DFT results

crystal	symmetry	system	theory	result
triclinic YSiTe3	No. 2	-	r2SCAN+rVV10	cell volume per atom 33.7 Å³/atom
(10-1)-oriented monoclinic Pr4Cu2Te3 surface	No. 12	-	DFT (r2SCAN)	WF 3.23 eV
rhombohedral Ca3Pd2	No. 148	point defect H_i	DFT (r2SCAN)	E_bind (single H interstitial) 0.67 eV; effective volume of one added hydrogen atom -7.7 Å³; net cell magnetic moment change ΔM for one added H atom 0.00 μB
(101)-oriented maricite-type AgMnVO4 surface	-	slab: large	the study of adsorption in HSE06 (starting from r2SCAN's structures)	E_ads of CO (HSE06) -0.65 eV